Calculated properties

1. amorphous InGaZnO4 generated with a cooling rate of 3 K/ps, Zn atom (bonded to 4 O; 2.67 Å from the defect) at an O vacancy holding one H (charge +1; as H on metal; the missing O was bonded to 2 Ga and 1 Zn; nearest metals Ga at 1.8 Å, Ga at 2.0 Å, Zn at 2.7 Å, Zn at 2.9 Å and Zn at 3.2 Å): r²SCAN (remark: such values missed their lab check; a learned potential made the glass) quadrupole coupling C_Q of ⁶⁷Zn 31.1 MHz, field-gradient asymmetry η 0.44